{"compound": "m-hafnium oxide", "system": "P_Hf defect, charge 0, spin 1/2, about C1 symmetry, nucleus: O with 3 Hf at 2.09 to 2.16 Å, 2.65 Å from the atom with the most spin", "method": "DD-PBE0 on HSE06 geometries", "remark": "this charge is never the stable one", "¹⁷O isotropic hyperfine coupling constant [MHz]": -15.8, "¹⁷O anisotropic HFCC A_aniso (A∥ = A_iso + 2A_aniso) [MHz]": -6.57, "nuclear quadrupole coupling constant of ¹⁷O [MHz]": 0.84, "∫(ρ↑ − ρ↓) dV over the atom's Voronoi cell [electrons]": 0.044}
{"compound": "amorphous oxide of In and Ga in the atomic ratio 3:1", "system": "In atom (with a share of the trapped electrons; neighbours O at 2.15, 2.21, 2.32, 2.44 and 2.62 Å; nearest metal Ga at 2.66 Å; 1.79 Å from the defect) at an O vacancy (charge 0; the missing O was bonded to 3 In and 1 Ga; nearest metals Ga at 1.5 Å, In at 1.8 Å, In at 2.4 Å, In at 3.3 Å and Ga at 3.3 Å)", "method": "r2SCAN", "remark": "such values missed their lab check, which had only other elements; a learned potential made the glass; the sign means little, as η is near 1", "C_Q(¹¹⁵In) [MHz]": 245, "EFG asymmetry parameter η": 0.99}
{"compound": "Nb-substituted In2O3 (Ia-3, 6.25% of the In sublattice, dopant concentration 1.9×10²¹ cm⁻³)", "system": "neutral dopant in a periodic supercell, site coordinated by 6 O, undoped r2SCAN lattice parameters, site symmetry 2, without SOC", "method": "HSE06 on r2SCAN geometries", "remark": "this method missed its lab check; another form is close in energy, and other methods may prefer it", "Burstein–Moss shift of the undoped host at the same electron concentration in the rigid-band approximation [eV]": 1.735, "optical effective mass of the undoped host in the rigid-band approximation at the same electron concentration [m_0]": 0.440, "ħω_p (unscreened, undoped host in the RBA, equal electron density) [eV]": 2.45}
{"compound": "indium gallium zinc oxide (ZnInGaO4)", "space_group": "R3m", "system": "N_O defect, ordered configuration, O site (3 Ga, 1 Zn neighbors), charge state q = 0, 1 unpaired e⁻, n_def = 1 × 10²⁰ cm⁻³, isotropic average", "method": "r2SCAN + T-matrix and Boltzmann transport", "remark": "this method missed its lab check; leaves out scattering by the defect's spin or reorientation; the real, disordered material conducts heat much less well", "lattice thermal conductivity κL at 200 K [W/m·K]": 42.2, "lattice thermal conductivity κL at 400 K [W/m·K]": 17.0, "lattice thermal conductivity κL at 600 K [W/m·K]": 10.7}
{"compound": "Al(N(CH3)2)(Me-amd) adsorbed on Al-terminated RuAl(100)", "system": "Me-amd: N,N'-dimethylacetamidinate", "method": "rev-vdW-DF2", "sum of net atomic Bader charges over the adsorbate [e]": -1.13, "adsorption-induced work function change at a coverage of one adsorbate per 1.61 nm² [eV]": -0.10, "highest harmonic vibrational frequency of the adsorbate [cm⁻¹]": 3004}
{"compound": "the gas-phase reaction B(OMe)3 + NH3 → B(NH2)(OMe)2 + MeOH", "method": "r2SCAN-D4//PBE0-D3(BJ)", "remark": "not checked against measurements; the barrier from the reactants' complex may be much higher", "single-step enthalpy barrier at 298 K from separated reactants [kJ/mol]": 93.8}
{"compound": "gaseous BH2(CF3)", "system": "name: (trifluoromethyl)borane", "method": "ωB97M-V//ωB97X-D3(BJ)", "F 2p contribution to the orbital from which the electron is removed in vertical ionisation [%]": 46, "B 2p contribution to the orbital from which the electron is removed in vertical ionisation [%]": 23, "C 2p contribution to the orbital from which the electron is removed in vertical ionisation [%]": 12, "H 1s contribution to the orbital from which the electron is removed in vertical ionisation [%]": 10, "C 2s contribution to the orbital from which the electron is removed in vertical ionisation [%]": 5, "fraction of the vertically ionized orbital outside the occupied free-atom shells [%]": 6}
{"compound": "gas-phase reaction [ScF3]2 → 2 ScF3", "method": "a collision-limit estimate on ωB97M(2)//PBE0-D3(BJ)", "remark": "not checked against measurements", "log10 of the upper limit to the high-pressure-limit rate constant (s⁻¹) at 200 °C": -8.9, "log10 of the upper limit to the high-pressure-limit rate constant (s⁻¹) at 300 °C": -4.1, "log10 of the upper limit to the high-pressure-limit rate constant (s⁻¹) at 400 °C": -0.8}
{"compound": "α-cristobalite SiO2(101) with 2.4 OSiMe3 and 2.4 OH per nm²", "system": "surface Si atom (bonded to O and 2 C, and to F of the adsorbate; 1.4 Å below the adsorbate-free surface's top heavy atom) beside reacted SiF4 (split into CH3F3Si (with CH3 from the slab, with no bond to the surface) and F (on Si)), coverage 0.61 per nm²", "method": "r2SCAN ΔSCF on r2SCAN+rVV10 geometries", "remark": "its lab check passed, but had no case like this; one of several forms of this termination; other products may be lower", "binding energy Eb of the silicon 2p3/2 level with respect to the vacuum level of the surface without adsorbates (calibrated to one measured line) [eV]": 107.33, "Si 2p3/2 binding energy shift relative to the substrate peak [eV]": -0.51, "initial-state contribution to the substrate-referenced silicon 2p3/2 binding-energy shift [eV]": -0.50, "Si 2p3/2 XPS shift due to final-state effects, measured from the substrate's own peak [eV]": -0.01}
{"compound": "Ti at the Σ3(111)[1-10] coherent twin boundary in fcc Rh", "system": "1.33 solute atoms/nm²", "method": "PBEsol", "remark": "the same calculation in r2SCAN missed its lab check", "lowest segregation energy E_seg,min with respect to the most stable solute site in bulk Rh (negative if bound) [eV]": -0.10}
{"compound": "the gas-phase reaction Pt(acac)2 + NH3 → Pt(NH2)(acac) + Hacac", "system": "acac: acetylacetonato", "method": "ωB97M(2)//PBE0-D3(BJ)", "remark": "not checked against measurements", "ΔH_298K for the reaction [kJ/mol]": 169.7}
{"compound": "hydroxylated m-ZrO2(-111) with 4.5 bridging OH/nm²", "system": "reaction [C6H6N]* + Ru(tmm)(CO)3 → [C6H6N]Ru(tmm)(CO)2* + CO (Ru(tmm)(CO)3 = tricarbonyl(trimethylenemethane)ruthenium) at a full inhibitor layer of aniline (bound by aniline + OH* → C6H6N* + H2O; 2.3 per nm²), surface cell area 1.33 nm²", "method": "r2SCAN+rVV10", "remark": "not checked against measurements", "ΔE, separated reactants → adsorbed products [eV]": 0.71}
{"compound": "loss of one H atom from adsorbed Si2H6 to the Mo(110) surface, leaving SiH3SiH2* and H*, at an oxygen precoverage of 8.0 atoms per nm²", "system": "supercell area of 1.12 nm²", "method": "harmonic transition-state theory on rev-vdW-DF2", "remark": "this method missed its lab check on clean surfaces' barriers; the layer rearranges into a higher form than its reference, and a lower one may exist; an adsorbate has partly split; an adsorbed state may be short-lived; it may split as it lands", "log10(kf/s⁻¹) at 200 °C": 12.6, "log10(kf/s⁻¹) at 300 °C": 12.7, "log10(kf/s⁻¹) at 400 °C": 12.7}
{"compound": "(111)-oriented bixbyite-phase In2O3 with HBr adsorbed on its previously bare surface at an areal density of 6.8 nm⁻²", "system": "1.78 nm² supercell", "method": "r2SCAN+rVV10", "remark": "a rebuilt layer, which a real surface needn't reach", "modification-induced vacuum level shift, measured against the potential deep inside the slab [eV]": 1.53}
{"compound": "2-atom Bi cluster adsorbed on H-passivated Si(100)-2×1, one H bonded to every dimer atom", "system": "most favorable lying-down configuration", "method": "r2SCAN+rVV10", "r_min(Bi-Bi) within the cluster [Å]": 2.66, "d_min(H_surf) [Å]": 3.10, "cluster net charge from Bader analysis [e]": 0.06, "ms of the cluster (Hirshfeld, net) [Bohr magnetons]": 0.0, "adhesion energy from a single-point free-cluster reference at the supported geometry (positive if bound) [eV]": 0.28}
{"compound": "carbon dangling bond (C on a top-layer Si site, with three C neighbors) near the interface between SiO2 and the polar faces of 4H-SiC (model 4)", "system": "0.9 Å into the 4H-SiC from interface 1, the Si face, (0001), of 4H-SiC against SiO2, total charge -1, reaction: C-H + H in a bond of the channel → bare C + H2", "method": "HSE06", "remark": "one path at one site in one model; the bonds that change differ from those named; this method missed its lab check", "energy of the initial state relative to the neutral dangling bond alone, H2 in the gas and an electron at the conduction edge of 4H-SiC [eV]": -0.96, "energy of the transition state relative to the neutral dangling bond alone, H2 in the gas and an electron at the conduction edge of 4H-SiC [eV]": 0.83, "energy of the final state relative to the neutral dangling bond alone, H2 in the gas and an electron at the conduction edge of 4H-SiC [eV]": 0.38}
{"compound": "iridium (Ir)", "space_group": "Fm-3m", "system": "stretched along [100] with all other stress components relaxed to a constant 4 GPa hydrostatic pressure, stress and strain in excess of their hydrostatic values", "method": "r2SCAN", "ΔH at tensile strain ε = 1% [meV per atom]": 2.2, "ΔH at tensile strain ε = 2.5% [meV per atom]": 13.6, "ΔH at tensile strain ε = 5% [meV per atom]": 52.7, "ΔH at tensile strain ε = 7.5% [meV per atom]": 113.3, "ΔH at tensile strain ε = 10% [meV per atom]": 191.4}
{"compound": "wurtzite GaN containing 8.33 at.% lutetium relative to total cations", "system": "(0001) growth plane, -2% biaxial strain, disorder represented by a single quasi-random Ga44Lu4N48 supercell", "method": "LDA", "remark": "not checked against measurements", "static k value perpendicular to the c-axis at fixed strain": 9.59, "εzz (static, z ∥ c) at constant strain": 10.86}
{"compound": "rhombohedral LaAlO3", "space_group": "R-3c", "system": "vacancy of O, in its lowest form at each charge", "method": "DD-r2SCAN", "remark": "rough, as the host's stress is far from linear; not checked against measurements", "lowest eigenvalue of the elastic dipole tensor in charge state 0 (positive for lattice expansion) [eV]": -4.5, "intermediate eigenvalue of the elastic dipole tensor in charge state 0 (positive for lattice expansion) [eV]": -0.1, "largest eigenvalue of the defect force-dipole tensor at charge 0 (positive when the defect expands the lattice) [eV]": 0.1}
{"compound": "model of the native oxide film on cobalt, wurtzite CoO(0001) with bridging OH at a surface density of 5.7 nm⁻²", "system": "reaction Ru(dmbd)(CO)3 → Ru(dmbd)(CO)2* + CO (Ru(dmbd)(CO)3 = tricarbonyl(2,3-dimethylbutadiene)ruthenium), surface cell area 1.40 nm²", "method": "r2SCAN+rVV10", "r(Ru–O) for the bond formed, product structure [Å]": 2.20}
{"compound": "hydroxylated β-Ga2O3(010), with 5.8 terminal OH and 5.8 bridging OH per nm²", "system": "reaction O-H* + Hf(NMe2)4 → O-Hf(NMe2)3* + HNMe2 (first ligand exchange), 1.37 nm² cell", "method": "r2SCAN+rVV10", "remark": "not checked against measurements", "reaction energy for the lowest-energy site found, between separated reactants and separated products [eV]": -2.43}
{"compound": "a single Ru adatom at a B step (with a triangular microfacet), with W in every third site of its edge, of Ru(0001)", "method": "PBEsol", "remark": "the added element's arrangement is assumed", "step attachment energy at the ascending step edge, relative to the terrace (negative if bound to the step) [eV]": -0.771}
{"compound": "amorphous Si3N4 with surface densities of 4.3 NH2 and 4.3 NH per nm²", "system": "reaction N-H* + HfCp(NMe2)3 → N-Hf(C5H5)(NMe2)2* + HNMe2 (HfCp(NMe2)3 = (cyclopentadienyl)tris(dimethylamido)hafnium) at a full inhibitor layer of butyltrihydroxysilane (bound by Si(nBu)(OH)3 + NH2* → SiC4H11O3* + NH3; 3.4 per nm²), less one molecule per cell,, in-plane cell area 1.16 nm², pressure of the gas 10 Pa", "method": "transition-state theory on rev-vdW-DF2//r2SCAN+rVV10", "remark": "not checked against measurements; an unconfirmed saddle; its edge-sharing tetrahedra may be unusually reactive; one patch of a glass that a learned potential made; the reference layer relaxed to a lower form; the slab has a lower form; with estimated vibrations", "log10 of the net rate per site in s⁻¹ at 150 °C, ignoring competing reactions": -22.6, "log10 of the net rate per site in s⁻¹ at 250 °C, ignoring competing reactions": -19.1, "log10 of the net rate per site in s⁻¹ at 350 °C, ignoring competing reactions": -16.7}
{"compound": "the gas-phase dissociation CF3CHFCF3⁻ (much stretched) → CF3CHF + CF3⁻", "system": "parent molecule: 1,1,1,2,3,3,3-heptafluoropropane", "method": "ωB97M-V//ωB97X-D3(BJ)", "remark": "not checked against measurements", "0 K dissociation energy [eV]": 2.32}
{"compound": "O interstitial in amorphous In-Ga-Zn-O (In:Ga:Zn = 1:2:1)", "system": "at a site where it rests at charge 0 as a peroxide ion, with O bonded to Ga at 1.91 Å, Zn at 1.94 Å, and O bonded to Ga at 1.87 Å", "method": "DD-PBE0", "remark": "a learned potential made the glass; not checked against measurements, and a related check on crystals missed; a single hole may be bound too weakly; one site in one model", "effective Hubbard correlation energy U of the defect [eV]": -0.49}
{"compound": "gas-phase reaction Al(iPr-amd)(C2H5)2 → Al(CH3CH(CH3)NC(CH2)NCH(CH3)CH3)(C2H5) + C2H6", "system": "iPr-amd: N,N'-diisopropylacetamidinate", "method": "ωB97M-V//PBE0-D3(BJ)", "remark": "not checked against measurements", "ΔH_298K of reaction [kJ/mol]": 138.4}
{"compound": "interstitial O in a TiN(111)/m-HfO2(001)/TiN(111) stack", "system": "separation of 1.3 Å from the electrode's top atomic plane facing interface 2, areal concentration 6.3×10¹³ cm⁻²", "method": "LAK", "remark": "one site in one model; not checked against measurements", "E_f(EF,electrode) relative to molecular O2 [eV]": -5.56}
{"compound": "amorphous In-Ga-Zn oxide (In:Ga:Zn = 4:1:1)", "system": "Ga atom (bonded to 5 O; 3.85 Å from the defect) at interstitial H (charge -1; as H on metal; nearest metals In at 1.9 Å, In at 2.2 Å, In at 2.5 Å, In at 2.6 Å and Zn at 3.2 Å)", "method": "LAK on r2SCAN geometries", "remark": "such values missed their lab check; a learned potential made the glass; usually not the lowest form at this charge; includes a lasting rearrangement of the glass", "⁷¹Ga quadrupole coupling C_Q (eQV_zz/h) [MHz]": 8.2}
{"compound": "[In(H2O)6]3+ + C2H4NO2- = [In(C2H4NO2)(H2O)4]2+ + 2 H2O (aqueous)", "system": "ligand, in any protonation state: glycinate", "method": "PBE0-D3(BJ)/SMD//B3LYP-D4 with no outer waters", "remark": "the same calculation in ωB97M-V/SMD missed its lab check; the method's mean absolute error on like measurements is 8.8 log units", "log10 of the complex formation constant at 25 °C": 20.7}
{"compound": "amorphous indium gallium zinc oxide with an atomic ratio of In:Ga:Zn = 2:1:2", "system": "O atom (bonded to 2 In, 1 Ga and 1 Zn; 3.32 Å from the defect) at an O vacancy (charge +2; the missing O was bonded to 1 In and 2 Ga; nearest metals Ga at 2.6 Å, In at 2.7 Å, Ga at 2.8 Å, Zn at 3.3 Å and Ga at 3.3 Å)", "method": "r2SCAN", "remark": "such values missed their lab check; a learned potential made the glass", "¹⁷O quadrupole coupling constant (C_Q) [MHz]": 3.12, "EFG asymmetry parameter η": 0.45}
{"compound": "WSi2(110)/TaN(111)/WSi2(110) trilayer (C11b WSi2, 7 atomic layers of N-terminated rock-salt TaN)", "system": "films in order from the bottom, supercell of 3/7/3 surface cells, strained ≤ 3.4% to match, close-packed rows of each film at 19° then 19° to those of the film below", "method": "PBEsol + Landauer transport", "remark": "the same calculation in r2SCAN missed its lab check on sharp joins of pure metals; an idealized interface; a layer is distorted or partly rebuilt; sensitive to the cell, as the crystal has few channels; a lower structure may exist", "RA [fΩ m²]": 33.2, "mean electron reflection probability [%]": 82.5, "Landauer G/A [×10¹⁵ S/m²]": 0.02484}
{"compound": "shorted SrRuO3(001)/PbTiO3(001)/SrRuO3(001) MFM stack (tetragonal P4mm ferroelectric, RuO2 electrode termination)", "system": "9 cation-containing layers, PbO facing the electrodes, cubic SrRuO3 perovskite strained into registry with the film, atomically abrupt, monodomain", "method": "HSE06 band edges on the r2SCAN+rVV10 line-up", "remark": "this method missed its lab check; the film is so thin that its interfaces distort its middle", "electron Schottky barrier height with polarization pointing away from the interface [eV]": 1.42, "electron Schottky barrier height with polarization pointing toward the interface [eV]": 0.82, "Φp (P pointing away from the interface) [eV]": 1.36, "hole barrier height for polarization directed toward the interface [eV]": 1.96}